First-principles data

Within RPBE//rev-vdW-DF2, WBr₅* + SiCl₃* -> WBr₄* + SiBrCl₃* on Si-terminated tetragonal WSi₂ (112) (remark: this method puts whole depositions too far uphill; the surface itself rearranges) is found to have a surface reaction energy ΔE, each adsorbate in its own cell of 0.89 eV. Within LAK + a wind-force scattering model, the jump of one host Ti atom into a neighboring Ti vacancy in Al₂Ti [Cmmm, orthorhombic] (initial and final sites 3.92 Å apart, fractional Δr = (1, 0, 0), lattice parameter a smaller than b) (remark: the same calculation in r2SCAN missed its lab check; its sign is often wrong in transition metals) is found to have a wind effective charge–resistivity product K for current along the hop direction (negative if the atom is pushed with the electrons) of -129 micro-ohm cm.